Computed values

r2SCAN molecular dynamics gives the recoil ejection of OH from the surface of GaN(10-10) terminated by one OH per surface Ga atom and one H per surface N atom (kick along the outward normal to the group OH as a whole, which has 1 O-Ga bond to the surface and whose O lies 0.48 Å below the highest atom, 0.99 nm² cell at 0 K, one trajectory after a recoil of 5.243 eV) a magnetisation integrated within the OH group's atomic spheres at t = 7.28 fs of 0.00 Bohr magnetons, a magnetisation integrated within the OH group's atomic spheres at t = 15.85 fs of 0.00 Bohr magnetons, a magnetisation integrated within the OH group's atomic spheres at t = 26.35 fs of 0.37 Bohr magnetons, a magnetisation integrated within the OH group's atomic spheres at t = 39.85 fs of 0.55 Bohr magnetons, a magnetisation integrated within the OH group's atomic spheres at t = 57.85 fs of 0.65 Bohr magnetons and a magnetisation integrated within the OH group's atomic spheres at t = 78.85 fs of 0.68 Bohr magnetons.